Calculated properties

amorphous In-Ga-Zn oxide (In:Ga:Zn = 3:1:1), In atom (bonded to 6 O at 2.07 to 2.33 Å), defect-free, quenched sample 5 | DFT-r2SCAN (remark: such values missed their lab check, which had only other elements; a learned potential made the glass) | indium-115 quadrupolar coupling C_Q -265 MHz | EFG asymmetry parameter η 0.48
single Bi adatom on uncoated AlN(10-10) | r2SCAN+rVV10 | shortest distance to an N atom at the most stable adsorption site 2.30 Å | adsorption height at the most stable site, measured from the clean surface's topmost atom 2.06 Å | q_Bader at the most stable adsorption site -0.09 e | magnitude of the Hirshfeld atomic spin population N↑ − N↓ of the adatom at the minimum-energy site 0.82 μ_B
wurtzite beryllium oxide in P63mc, substitutional Ce on the Be site | DD-RSH-CAM | closest cerium–oxygen distance, charge state +2 2.03 Å | off-center distance of the Ce dopant, charge state +2 0.01 Å | closest cerium–oxygen distance, charge state +1 2.12 Å | off-center distance of the Ce dopant, charge state +1 0.04 Å | closest cerium–oxygen distance, charge state 0 2.16 Å | off-center distance of the Ce dopant, charge state 0 0.05 Å
cristobalite-like GeSe2 in I-42d, Mn on Ge's site | r2SCAN+rVV10 with HSE06 band edges (remark: this method missed its lab check on levels) | zero-phonon line for hole capture in charge state -2 1.56 eV | relaxation energy E_rel (hole capture, initial charge -2) 0.24 eV | mean phonon energy ħω for hole capture at q = -2 24 meV | lower limit of the Huang-Rhys parameter for hole capture at q = -2 9.8 | classical barrier height E_b for nonradiative h⁺ capture at q = -2 1.86 eV | FWHM at 300 K of the luminescence from hole capture by a centre of charge -2 0.27 eV
rock salt AlN with Zn on 4.17% of the cation sites and Sn on 4.17% of the cation sites, stress-free, one quasi-random Al44Zn2Sn2N48 cell | DFT (LDA) (remark: the same calculation in r2SCAN+rVV10 missed its lab check) | relative energy (wurtzite phase = 0) 264.4 meV per formula unit
OsAl in Pm-3m, Sn migration by the vacancy mechanism, on Os's site, paired with a vacancy of Os | optB86b-vdW on r2SCAN geometries (remark: not checked against measurements; an upper bound; activation energies built on it missed their lab check) | activation energy for migration in three dimensions 2.99 eV | highest transition-state energy among the impurity hops, referenced to the ground-state impurity–vacancy complex 1.50 eV
ditantalum nitride (Ta2N) in P-3m1, substrate-free layer, 2.94 nm thick, parallel to the (0001) plane, [1-100] transport at 300 K, 18 atomic layers, two Ta-terminated surfaces with an as-cut outer Ta–N interlayer distance of 1.26 Å | DFT-r2SCAN (remark: not checked against measurements) | ballistic conductance per unit width at E − E_F = -0.2 eV 18.6 G₀/nm | ballistic conductance per unit width at E − E_F = -0.1 eV 19.0 G₀/nm | ballistic conductance per unit width at E − E_F = +0.1 eV 20.9 G₀/nm | ballistic conductance per unit width at E − E_F = +0.2 eV 21.7 G₀/nm
reaction Co(tmeda)Cl2* + Si(CH3)3* → Co(tmeda)Cl* + SiCl(CH3)3* on Co(0001), tmeda: tetramethylethylenediamine | harmonic transition-state theory on optB88-vdW//rev-vdW-DF2 (remark: the same calculation in rev-vdW-DF2 missed its lab check on barriers; a bond is so stretched that an adsorbate may be little more than its pieces; the barrier may be far too high, as the path may not begin at the reactant's lowest pose; the path may not begin at the reactant's pose; only an estimate, as no saddle converged) | log10 of the site-normalized forward rate constant in s⁻¹ at unit coverages, 200 °C -5.6 | log10 of the site-normalized forward rate constant in s⁻¹ at unit coverages, 300 °C -2.3 | log10 of the site-normalized forward rate constant in s⁻¹ at unit coverages, 400 °C 0.1
zinc-blende boron phosphide, Co interstitial, charge state +1, 2 unpaired electrons, free-carrier scattering neglected | PBEsol (partly with r2SCAN force constants) + T-matrix and Boltzmann transport (remark: the same calculation in r2SCAN missed its lab check on dopants that give free carriers; leaves out scattering by the defect's spin or reorientation; from a small supercell, whose images affect the defect strongly) | lattice thermal conductivity at 300 K for a defect concentration of 1 × 10¹⁷ cm⁻³ 492 W/mK | phononic thermal conductivity at 300 K with 1 × 10¹⁸ defects per cubic centimeter 464 W/mK | lattice thermal conductivity at 300 K for a defect concentration of 1 × 10¹⁹ cm⁻³ 352 W/mK | lattice thermal conductivity at 300 K for a defect concentration of 1 × 10²⁰ cm⁻³ 180 W/mK | lattice thermal conductivity at 300 K for a defect concentration of 1 × 10²¹ cm⁻³ 62.5 W/mK
diamond (carbon), Ge-O pair (Ge(C)–O(C)), charge +1, spin 1/2, about Cs symmetry, nucleus: C with 4 C at 1.48 to 1.55 Å, 1.48 Å from the atom with the most spin, mean of 2 alike | r2SCAN on HSE06 geometries | integrated spin magnetization in the atom's Voronoi volume -0.004 electrons
reaction Al(Me-amd)Cl* → AlCl* + Me-amd* on Al-terminated NiAl(100), Me-amd: N,N'-dimethylacetamidinate | rev-vdW-DF2 (remark: this method puts whole depositions too far uphill) | reaction energy with each species adsorbed separately -0.06 eV
GaN:P (wurtzite, 2.08% of anion sites substituted), no applied stress or strain, modeled with a Ga48PN47 cell | DFT-PBEsol (remark: not checked against measurements) | v_L along c at constant D 7.91 km s⁻¹
monoclinic hafnium oxide in P21/c, substitutional Re on the Hf site | r2SCAN with HSE06 band edges (remark: spin-orbit coupling matters here, and is left out; less sure for a partly filled d or f shell; the host's gap may be too narrow) | (1−/4−) level relative to the valence band maximum 4.83 eV | (1−/4−) level's depth below the conduction band minimum 0.85 eV
an extra Zr atom in amorphous MoN, relaxed from the largest voids, mean over sites | RPBE on r2SCAN geometries (remark: not checked against measurements; a learned potential made the glass; the glass settled further at some sites) | formation energy in the Zr-rich limit (bulk Zr reference) -2.01 eV
slab of Si0.5Ge0.5(100) with OH and H bonded to the Si and Ge atoms of each dimer, respectively, on alternating sides of the row, etch step (*GeH)(*Si)2Si(OH) + HF(g) + HF(g) → (*Si)2SiF(OH) + *GeH2 + HF(g) (HF breaking the Si-Ge dimer bond, with a second HF as the proton's relay), initial d(Si–O) = 1.66 Å, d(Si–Si) = 2.35 and 2.36 Å, d(Si–Ge) = 2.47 Å at the reacting Si, 2.47 Å bond cleaved, 1.22 nm² supercell | HSE06-D3(BJ)//r2SCAN+rVV10 (remark: r2SCAN+rVV10 missed its lab check on barriers; a higher saddle may lie on the way; one random arrangement of the alloy) | intrinsic activation barrier (referenced to the adsorbed reactants) 1.73 eV | E(TS) − E(separated reactants) 0.41 eV | reverse activation energy relative to the adsorbed products 2.13 eV
amorphous In-Ga-Zn-O (In:Ga:Zn = 2:3:1), In atom (bonded to 6 O; 3.05 Å from the defect) at interstitial H (charge -1; as H on metal; nearest metals Ga at 1.6 Å, Ga at 2.3 Å, Ga at 2.5 Å, Ga at 2.7 Å and Ga at 3.0 Å) | DFT-r2SCAN (remark: not checked against measurements; a learned potential made the glass; usually not the lowest form at this charge; without the cell's charged background, about 0.2 eV higher per unit of positive charge; with the core hole its sign may differ) | In 1s binding energy shift in the initial-state approximation, relative to the In mean in the pristine film 0.18 eV | initial-state In 1s core-level binding energy shift relative to the same atom in the defect-free structure 0.04 eV
short-circuited W(110)/HfO2(001)/W(110) capacitor with a polar Pca2_1 film, 8 cation planes thick, bcc W strained to fit the film, abrupt single-domain model, polarization counted from cubic fluorite, with 1/2 H added for each outermost cation at its top interface, polarized toward the top interface, planes counted from the interface that the polarization points away from | r2SCAN+rVV10 (remark: not checked against measurements) | out-of-plane polar cation–anion displacement δ_z in cation plane 2 0.28 Å | out-of-plane polar cation–anion displacement δ_z in cation plane 3 0.30 Å | out-of-plane polar cation–anion displacement δ_z in cation plane 4 0.30 Å | out-of-plane polar cation–anion displacement δ_z in cation plane 5 0.30 Å | out-of-plane polar cation–anion displacement δ_z in cation plane 6 0.30 Å | out-of-plane polar cation–anion displacement δ_z in cation plane 7 0.31 Å
(-111) crystal plane of beta-phase ZrF4, as a surface, ligand transfer F* + Al(CH3)3 → CH3* + AlF(CH3)2, which hands CH3 to a top Zr atom (originally bonded to 6 F), 1.80 nm² surface cell | ωB97M-V//r2SCAN+rVV10 (remark: not checked against measurements) | energy of the deepest minimum found relative to the separated reactants -1.64 eV | energy of the separated products relative to the most strongly bound state found 1.97 eV
TiN(111) covered by 2/3 ML O + 1/3 ML OH, both on the N sites that continue the bulk lattice, surface O atom (bonded to 3 Ti, and to Si of the adsorbate; 0.1 Å above the adsorbate-free surface's top heavy atom) beside the adsorbed product of the step O-H* + SiH3(NiPr2) → O-SiH3* + HNiPr2, θ = 1.08 nm⁻² | r2SCAN+rVV10 (remark: an idealized termination; the product may have lower forms) | smallest bond length d(O–Ti) 2.15 Å | max. O-Ti bond distance 2.16 Å | d(O–Si_ads) 1.68 Å
CH3CHI adsorbed on Ru(0001) precovered with 2.5 acac per nm², 1.59 nm² cell, acac: acetylacetonate | RPBE//rev-vdW-DF2 (remark: the same calculation in rev-vdW-DF2 missed its lab check on clean surfaces; the clean surface's cell may differ in width) | coverage-induced change in adsorption energy from the clean surface (positive if weaker) -0.53 eV
Ge(110) surface with each topmost Ge atom bonded to one H atom, etch step (*Ge)(*GeH)2Ge• + PF5(g) → (*Ge)(*GeH)2GeF + PF4(g) (the dangling bond taking F from PF5), 1.36 nm² surface cell | HSE06-D3(BJ)//r2SCAN+rVV10 (remark: this method missed its lab check on barriers; a state is metallic, and so sensitive to the k-mesh; its electronic state is in doubt; semilocal DFT tends to lower or remove radicals' barriers) | intrinsic activation barrier (referenced to the adsorbed reactants) 0.70 eV | max(E_later − E_earlier) over all pairs of states on the reaction pathway, desorption included 0.77 eV
silicon-rich hydrogenated amorphous silicon nitride (SiN:H) with 13% H (modelled as Si52N56H16), one H2 molecule, at one cell's bottleneck, in a ring of 7 Si and 6 N atoms, centred 1.87 Å from the nearest atom of the undisturbed glass, closest contact H to Si 1.97 Å | rev-vdW-DF2 on r2SCAN+rVV10 geometries (remark: not checked against measurements; the glass is a bond-switching model) | activation energy of permeability (peak of the lowest-barrier path across the glass, gas-phase reference) 1.56 eV | migration energy E_m (deepest site to the peak of the lowest-barrier path across the glass) 1.53 eV
gaseous SnC2H6S in the saturated vapor over solid Sn3(Me)6S3, molecular crystal in the P21/c structure, primitive cell of 8 formula units | r2SCAN-D4//rev-vdW-DF2 (remark: the same calculation in rev-vdW-DF2 missed its lab check on differences between like compounds; melting and decomposition are ignored; this method overstates metal-organics' vapor pressures, on average over tenfold) | gas-phase mole fraction at the 1 Torr saturation temperature 3.4e-18
Sc-doped m-HfO2 (P21/c), 6.25 cat% Sc, with 1.56% compensating O vacancies, on a (001) polar-phase template at 0% epitaxial strain, in its own energetically favored orientation, one Hf30Sc2O63 quasirandom configuration | DFT-r2SCAN (remark: not checked against measurements) | energy relative to the polar orthorhombic Pca2_1 film -52.8 meV per formula unit
amorphous In-Ga-Zn-O (In:Ga:Zn = 1:1:2), O atom (bonded to 2 Ga and 1 Zn; to 1 In, 2 Ga and 1 Zn without the defect; 3.02 Å from the defect) at interstitial H (charge -1; as a hydroxyl; nearest metals Ga at 2.3 Å, Zn at 2.5 Å, Ga at 2.5 Å, Ga at 2.8 Å and Zn at 3.0 Å) | DFT-r2SCAN (remark: such values missed their lab check; a learned potential made the glass; metals trap two of the electrons, and in HSE06 such forms are almost never as stable as charge +1; includes a lasting rearrangement of the glass) | nuclear quadrupole coupling constant C_Q of ¹⁷O 5.10 MHz | EFG asymmetry parameter η 0.42
zirconium disilicide (ZrSi2) in Cmcm, Ta dissolved, Δμ_i ≤ 0 and vacancy E_f ≥ 0 as the only bounds on the rich limits, no limits from other compounds | optB86b-vdW on r2SCAN geometries (remark: the same calculation in r2SCAN missed its lab check) | Zr-rich equilibrium activation enthalpy of diffusion via V_Zr, with its most stable site as the zero of energy 9.08 eV | equilibrium activation energy Q for diffusion via Zr vacancies in the Si-rich limit, measured from its lowest-energy site 6.43 eV
bare θ-TaN(0001), ending in Ta, ordered monolayer of the carboxylic acid C7H6O2 (R-COOH → RCOO* + ½ H2, R = phenyl), 3.36 molecules per nm², 1 per cell | rev-vdW-DF2 (remark: this kind of calculation missed its lab check; such tilts were far too large; a carboxylate has bent over, and binds through its carbon too) | tail-group tilt (from surface normal) 28 deg
amorphous SiOCN with 11% H (modelled as Si40O40N18C10H14), reaction Si-C + HCl → Si-Cl + H-C of one molecule with one Si-C bond, at one 1.88 Å bond picked as typical, with the attacked Si bonded to 2 O, 1 N and 1 C, and the leaving C to 4 Si at angles of 105°, 111° and 122° to the bond | PBE0-D3(BJ) on r2SCAN+rVV10 geometries (remark: the glass is a bond-switching model) | theoretical electronic gap of the cell at k = 0 before the gas molecule enters 6.67 eV | theoretical cell bandgap at the Γ point with the molecule adjacent, prior to reaction 6.73 eV | theoretical E_g (supercell, Γ, product state) 6.55 eV
ordered Ga0.875Al0.125As in F-43m, P interstitial, atomically ordered alloy | DFT-HSE06 (remark: a lower state may be missing; this method missed its lab check) | highest stable charge state 1 e | q_min (lowest stable charge state) -1 e
gaseous Htfac, name: trifluoroacetylacetone (enol) | G0W0@ωB97X-D3(BJ)//ωB97X-D3(BJ) | electron binding energy of occupied level 13, numbered downward from the highest with degenerate levels taken together 17.4 eV | electron binding energy of occupied level 14, numbered downward from the highest with degenerate levels taken together 19.2 eV | electron binding energy of occupied level 15, numbered downward from the highest with degenerate levels taken together 19.5 eV
amorphous oxide of In and Ga in the atomic ratio 2:1, O atom (neighbours Ga at 1.92 Å (which has 5 O), In at 2.09 Å (5 O), In at 2.18 Å (6 O)), no defects, quench #4, broadening = 1 eV, energy calibrated to expt. ZnO peak | r2SCAN with half a core hole (remark: such values missed their lab check; a learned potential made the glass) | O K-edge absorption onset at a cross section of 0.25 Mb 531.31 eV | spectral centroid E_c of the oxygen K-edge absorption in the range 528 to 548 eV 538.53 eV | photon energy of the 1st of 2 absorption maxima at the oxygen K edge 535.0 eV | photon energy of O K-edge absorption peak 2 of 2 538.8 eV
indium gallium zinc oxide (ZnInGaO4) in R3m, substitutional Ti on the In site, ordered approximant, net defect charge +1 e, 1×10²⁶ defects/m³, e-ph scattering omitted | r2SCAN + T-matrix and Boltzmann transport (remark: this method missed its lab check on dopants that give free carriers; the defect's scattering is probably a little low; the real, disordered material conducts heat much less well) | κ_ph(300 K) along c 16.0 W/mK